DFT results

At the transition-state theory on ωB97M-V//r2SCAN+rVV10 level, the reaction O-H* + butanal → O-(butanal·H)* on methylated amorphous SiO2 with 2.8 Si-CH3/nm² and 1.4 OH/nm² (model of SiOCH) (at a gas pressure of 10 Pa, in a 1.45 nm² simulation cell) (remark: r2SCAN+rVV10 missed its lab check on sticking probabilities; one patch of a glass that a learned potential made; the product can fall back, so it assumes a further step that takes 1 s; the slab may have a lower form) shows a log₁₀ of the net reaction rate per surface site (s⁻¹) at 150 °C, side reactions ignored of -13.6, a log₁₀ of the net reaction rate per surface site (s⁻¹) at 250 °C, side reactions ignored of -11.2, a log₁₀ of the net reaction rate per surface site (s⁻¹) at 350 °C, side reactions ignored of -9.6 and a log₁₀ of the net reaction rate per surface site (s⁻¹) at 450 °C, side reactions ignored of -9.4.